Computed values

MACE-MPA-0 (machine-learned potential) gives VZrCN (P4/nmm) a ΔEf of -1.03 eV atom⁻¹. rVV10 gives BP (P-6m2) (-2% strain applied along the [1-100] axis) a strain energy of 7.768 meV/atom and a σ_uniaxial (tensile > 0) of -7.497 GPa. DFT-LDA gives BaAgSn (P-6m2) a ΔEf of -0.52 eV atom⁻¹. HSE predicts that In2SnTeO8 (Cmmm) (at 4 GPa) has a longest center-to-vertex distance in the Sn coordination polyhedron of 2.132 Å and a ΔV/V of -2.168 %. r²SCAN gives Y2CoRh2Ge (C2/m) an average distance between Rh and its 12 nearest neighbours of 2.856 Å and an average distance between Co and its 12 nearest neighbours of 2.852 Å. GGA-PBEsol gives Cs2K2OIBr (I4mm) a ΔEf of -1.52 eV atom⁻¹. r²SCAN gives Li₅AgCu₄ (Cmmm) (-2.25% strain applied along the [100] axis) a longest center-to-vertex distance in the Cu coordination polyhedron of 2.653 Å and a mean ε_trans of 0.630 %. DFT-LDA gives W₂IrCu (Cmmm) a N(E) within ~0.2 eV of EF of 0.626 states/eV per atom. r²SCAN+D3(BJ)-ATM gives YScO₃ (Imma) (at a pressure of 15 GPa) a calculated Eg^dir of 4.497 eV. r²SCAN gives Pb2HgZn3Te6 (P3m1) an effective mass of electrons of 0.61 m₀. r²SCAN predicts that NaSr₂AcTe₂Se₂ (P2/m) (+1% strain applied along the [010] axis) has a longest center-to-vertex distance in the Se coordination polyhedron of 3.378 Å and a mean ε_trans of -0.247 %. HSE gives GaY₂ScN₄ (Cm) a frequency of the lowest Γ-point optical mode (negative values denote imaginary frequencies) of 35.63 cm-1. PET-OMat-S+D3(BJ) (machine-learned potential) gives bismuthinite (Bi2S3) (Pnma) (remark: without LO-TO splitting) a highest Γ-point phonon frequency of 296 cm-1. TASK predicts that Mg2SeTe (P4/mmm) has an effective mass of electrons of 0.29 m₀. GGA-PBEsol gives CsCl-type YIn an intrinsic resistivity at 300 K of 28.0 uOhm cm. SevenNet-l3i5 (machine-learned potential) predicts that MgCrTeO₆ (P312) has a cell volume per atom of 11.4 A^3/atom.